crystal, symmetry, case, functional, remark, formation energy at the VBM for charge state 0 [eV], formation energy at the VBM for charge state -1 [eV]
Ga5As3Se3, Pmm2, "As on Se's site, site 2h at 0.5 0.35 0.28, in the growth that favours it most", r2SCAN+rVV10 with HSE06 band edges, further charges may be stable, 0.78, 1.17